{"formula": "Sigma-3 (55-7)/(-1-13)[1-10] asymmetric tilt grain boundary in face-centered cubic Al", "xc": "r2SCAN meta-GGA", "remark": "not checked against measurements; a lower structure may exist", "work of separation relative to the crystal's relaxed free surfaces [J/m²]": 1.57}
{"formula": "Σ65 (970)[001] symmetric tilt grain boundary in bcc W", "xc": "r2SCAN meta-GGA", "remark": "not checked against measurements", "work of separation relative to the crystal's relaxed free surfaces [J/m²]": 5.50, "Griffith work of fracture of the perfect crystal on the boundary planes [J/m²]": 7.54}
{"formula": "Σ13 (31-40)[0001] symmetric tilt grain boundary in hcp Zr", "xc": "r2SCAN meta-GGA", "remark": "not checked against measurements; r2SCAN puts another bulk phase lower; may depend on the cell's size; the boundary is a wide layer", "work of separation relative to the crystal's relaxed free surfaces [J/m²]": 3.12}
{"formula": "Σ3 (112)[1-10] symmetric tilt grain boundary in bcc Fe", "xc": "r2SCAN meta-GGA", "remark": "not checked against measurements; r2SCAN probably overstates its magnetism", "work of separation relative to the crystal's relaxed free surfaces [J/m²]": 4.91}
{"formula": "the Σ73 (11 -3 4)[11-2] symmetric tilt grain boundary in bcc Ta", "xc": "r2SCAN meta-GGA", "remark": "not checked against measurements; a lower structure may exist; may depend on the cell's size", "work of separation relative to the crystal's relaxed free surfaces [J/m²]": 4.45}
{"formula": "(11-23) TB in WC (WC type)", "xc": "r2SCAN meta-GGA", "remark": "not checked against measurements", "work of separation relative to the crystal's relaxed free surfaces [J/m²]": 4.97, "Griffith work of fracture of the perfect crystal on the boundary planes [J/m²]": 9.04}
{"formula": "the Σ5 (001) twist grain boundary in fcc Ag", "xc": "r2SCAN meta-GGA", "remark": "not checked against measurements", "work of separation relative to the crystal's relaxed free surfaces [J/m²]": 1.54, "Griffith work of fracture of the perfect crystal on the boundary planes [J/m²]": 1.99}
{"formula": "Σ11 (554)/(-1-18)[1-10] asymmetric tilt grain boundary in bcc Nb", "xc": "r2SCAN meta-GGA", "remark": "not checked against measurements", "work of separation relative to the crystal's relaxed free surfaces [J/m²]": 3.83, "Griffith work of fracture of the perfect crystal on the boundary planes [J/m²]": 5.07}
{"formula": "the Σ99 (771)[1-10] symmetric tilt grain boundary in diamond-cubic Ge", "xc": "r2SCAN meta-GGA", "remark": "not checked against measurements; a lower structure may exist; may depend on the cell's size", "work of separation relative to the crystal's relaxed free surfaces [J/m²]": 2.04}
{"formula": "twin boundary on (21-33) in hcp Hf", "xc": "r2SCAN meta-GGA", "remark": "not checked against measurements; may depend on the cell's size", "work of separation relative to the crystal's relaxed free surfaces [J/m²]": 3.30}